DFT results

| crystal | symmetry | system | theory | result | expt. |
|---|---|---|---|---|---|
| CoNiSi4 | P4/mmm | no spin | DFT-r2SCAN | density 5.04 g/cm³; cohesive energy 5.10 eV/atom; states at Fermi level 0.17 per eV per atom | - |
| half-Heusler YNiBi | F-43m, No. 216 | - | r²SCAN+rVV10 | density 8.95 g/cm³; energy above competing phases -6 meV/atom; cohesive energy 4.70 eV/atom | - |
| TiTeSe4 | Cmc2_1, No. 36 | - | optB86b-vdW | density 5.28 g/cm³; energy above competing phases 8 meV/atom | - |
| Li5O2F | Imm2 | - | DFT-r2SCAN | density 2.00 g/cm³; energy above competing phases 52 meV/atom | - |
| Rh6Ir3Au | P4/mmm | - | DFT-PBEsol | density 16.47 g/cm³; states at Fermi level 1.03 per eV per atom | - |
| MgGa2GeO6 | R3, No. 146 | - | r²SCAN+rVV10 | density 5.80 g/cm³; cohesive energy 5.15 eV/atom | - |
| MnP-type ruthenium monophosphide | - | - | DFT-r2SCAN | density 8.13 g/cm³; energy above competing phases -25 meV/atom; cohesive energy 5.47 eV/atom; states at Fermi level 0.20 per eV per atom | density 8.194 g/cm³ (x-ray) |
| AcCBr | C2/m, No. 12 | - | r²SCAN+rVV10 | density 6.44 g/cm³; energy above competing phases 6 meV/atom; cohesive energy 5.60 eV/atom; states at Fermi level 0.36 per eV per atom | - |
| TlCdAsS3 | Cmce | - | r²SCAN+rVV10 | density 5.43 g/cm³; energy above competing phases -2 meV/atom; cohesive energy 3.14 eV/atom | - |
| Cs4Mo3O10(OH)2 | Fdd2 | - | DFT-r2SCAN | density 3.74 g/cm³; energy above competing phases 35 meV/atom; cohesive energy 4.84 eV/atom | - |
| Li3SrAlS4 | P2_1/m, No. 11 | - | r²SCAN+rVV10 | density 2.28 g/cm³; energy above competing phases 68 meV/atom; cohesive energy 4.18 eV/atom | - |
| Hf2Ga3Sb | Cmcm, No. 63 | - | DFT-r2SCAN | density 9.99 g/cm³; energy above competing phases 31 meV/atom; cohesive energy 4.44 eV/atom; states at Fermi level 0.30 per eV per atom | - |
| Heusler Pd2MnGe | Fm-3m, No. 225 | - | DFT-r2SCAN | density 9.55 g/cm³; energy above competing phases 59 meV/atom; cohesive energy 4.25 eV/atom; states at Fermi level 0.41 per eV per atom | - |
| GaAlO3 | R3c, No. 161 | - | DFT-r2SCAN | density 5.32 g/cm³; energy above competing phases 14 meV/atom; cohesive energy 5.67 eV/atom | - |
| CoNbO4 | C2/m, No. 12 | - | r²SCAN+rVV10 | density 5.13 g/cm³; energy above competing phases 54 meV/atom; cohesive energy 6.09 eV/atom | - |
| PdThTe | P4/nmm, No. 129 | - | r²SCAN+rVV10 | density 9.93 g/cm³; cohesive energy 5.53 eV/atom; states at Fermi level 0.439 per eV per atom | - |
| KLaHfO4 | P-42_1m, No. 113 | - | DFT-r2SCAN | density 6.30 g/cm³; energy above competing phases -14 meV/atom; cohesive energy 6.57 eV/atom | - |
| BaIn3I5 | Cmcm, No. 63 | - | r²SCAN+rVV10 | density 4.97 g/cm³; energy above competing phases 53 meV/atom; cohesive energy 2.91 eV/atom | - |
| Na3NiH5 | Cmcm, No. 63 | - | DFT-r2SCAN | density 2.29 g/cm³; energy above competing phases 9 meV/atom; cohesive energy 2.42 eV/atom | - |
| HfFeSb | F-43m, No. 216 | - | DFT-PBE | density 10.26 g/cm³; energy above competing phases 10 meV/atom; cohesive energy 5.04 eV/atom; states at Fermi level 0.82 per eV per atom | - |
| Cs2Pt3Pb5 | P6/mmm, No. 191 | - | DFT-r2SCAN | density 7.30 g/cm³; energy above competing phases 124 meV/atom; cohesive energy 3.48 eV/atom; states at Fermi level 1.10 per eV per atom | - |
| Pd3Te2 | Cmcm | - | DFT-r2SCAN | density 9.62 g/cm³; energy above competing phases 63 meV/atom; cohesive energy 3.70 eV/atom; states at Fermi level 0.53 per eV per atom | density 9.87 g/cm³ (Rh3Te2 type, X-ray density, X-ray diffraction) |
| RhPdCuSn | I-4m2, No. 119 | - | DFT-r2SCAN | density 10.89 g/cm³; cohesive energy 4.55 eV/atom; states at Fermi level 0.266 per eV per atom | - |
| rock-salt radium selenide | Fm-3m, No. 225 | - | r²SCAN+rVV10 | density 6.43 g/cm³; cohesive energy 4.44 eV/atom | density 6.43 g/cm³ |
| PdInGa | F-43m | - | DFT-PBEsol | density 8.31 g/cm³; states at Fermi level 0.38 per eV per atom | - |
| LaNdPt2CdSnGe2 | Immm | - | DFT-PBEsol | density 10.03 g/cm³; states at Fermi level 0.45 per eV per atom | - |
| PdPtSb2 | P-3m1, No. 164 | - | DFT-r2SCAN | density 10.87 g/cm³; energy above competing phases 35 meV/atom; cohesive energy 4.15 eV/atom; states at Fermi level 0.48 per eV per atom | - |
| Tl3BiO3 | Cm, No. 8 | - | r²SCAN+rVV10 | density 8.99 g/cm³; energy above competing phases 82 meV/atom; cohesive energy 3.44 eV/atom | - |
| CdBeTe2 | I-42d, No. 122 | - | DFT-r2SCAN | density 5.55 g/cm³; energy above competing phases 23 meV/atom; cohesive energy 2.85 eV/atom | - |
| Sr2CoO4 | I4/mmm, No. 139 | - | DFT-r2SCAN | density 5.55 g/cm³; energy above competing phases 16 meV/atom; cohesive energy 5.11 eV/atom; states at Fermi level 0.19 per eV per atom | - |
| ordered GeTe0.5S1.5 | C2, No. 5 | - | r²SCAN+rVV10 | density 3.86 g/cm³; energy above competing phases 23 meV/atom; cohesive energy 3.59 eV/atom | - |
| CaRu2P2 | I4/mmm | - | DFT-r2SCAN | density 6.25 g/cm³; energy above competing phases -160 meV/atom; cohesive energy 5.32 eV/atom; states at Fermi level 0.25 per eV per atom | - |